InNi2La (#166) was studied in BLYP, where its mean density of states in a window of roughly ±0.2 eV centred on EF equals 0.785 states/eV per atom and its ⟨vF⟩ equals 3.788 10⁵ m/s.
Within PBEsol, BiCdTl3 (#11) (remark: doubtful: the k-mesh, or the interpolation on it, may be too coarse) is found to have an a-axis length of 5.244 Å, a cell length b of 5.053 Å, a unit cell dimension c of 10.86 Å, an average nearest-neighbor distance of 3.234 Å and a β angle of the conventional unit cell of 103.6 deg.
Within r2SCAN, the (100) surface of GdCu2Si2 (I4/mmm) (4.0 Å film) is found to have a vacuum work function of 4.03 eV.
Within WC, Cl_S (next to 3 Al and 1 Zn) in Al5ZnS8 (#216) (1 in 32) (remark: doubtful) is found to have a mean density of states in a window of roughly ±0.4 eV centred on EF of 0.155 states/eV per atom.